Computed values

AlTiBi2O6 in P4/mmm, #123 by DFT-PBE => density 8.300 g cm⁻³, nearest-neighbor distance averaged over all atoms 2.074 Å, a-axis lattice constant 3.894 Å, cell length c 7.770 Å, Bi-site bond length averaged over the 12 nearest neighbours 2.752 Å